1. InGaZnO$_{4}$ (amorphous), Ga atom (bonded to 4 O; 3.61 Å from the defect) at an O vacancy holding one H (charge -1; as H on metal; the missing O was bonded to 3 In and 1 Ga; nearest metals In at 1.6 Å, In at 1.8 Å, In at 2.2 Å, Zn at 3.5 Å and Ga at 3.6 Å): r2SCAN (remark: not checked against measurements; a learned potential made the glass; metals trap two of the electrons, and in HSE06 such forms are almost never as stable as charge +1; without the cell's charged background, about 0.2 eV higher per unit of positive charge; with the core hole its sign may differ) initial-state Ga 1s binding energy relative to the average for gallium in the defect-free film -0.01 eV, Ga 1s BE shift (initial state only, same atom, defective minus pristine) 0.09 eV